DFT results

r2SCAN with a full core hole run on amorphous InGaZnO4 (cooled at 270 K/ps), O atom (of a hydroxyl; neighbours Zn at 2.09 Å (which has 4 O), In at 2.18 Å (5 O), In at 2.23 Å (5 O); H at 1.027 Å; 1.03 Å from the defect) at interstitial H (charge +1; as a hydroxyl; nearest metals In at 2.4 Å, In at 2.6 Å, Zn at 2.8 Å, Zn at 2.8 Å and Ga at 2.8 Å), 1 eV broadening, energy scale calibrated to ZnO's measured peak (remark: such values missed their lab check; a learned potential made the glass) finished: O K-edge absorption onset at a cross section of 0.25 Mb = 532.90 eV, O K-edge XAS intensity-weighted average energy (IWAE, 528–548 eV) = 539.54 eV, O K-edge NEXAFS peak position (1st of 3) = 533.9 eV, O K-edge photoabsorption peak location (no. 2 of 3) = 540.5 eV, energy of the 3rd of 3 absorption maxima at the oxygen K edge = 546.1 eV